Calculated properties

r2SCAN on r2SCAN+rVV10 geometries predicts that a Cl atom (in Cl2Hf; bonded to Hf) of the adsorbed product of the step HfCl3* → HfCl2* + Cl* (earlier: HfCl4 dissociates at its bond to Cl) on clean anatase TiO2(101) (coverage 0.86 per nm²) (remark: the product may have lower forms) has a ground-state QTAIM charge of Cl of -0.61 e, a Q_Bader of Cl (final state, incl. core-hole charge) of 0.11 e and a gain in QTAIM electron population of the adsorbate due to the core hole (exaggerates the charge transfer) of 0.26.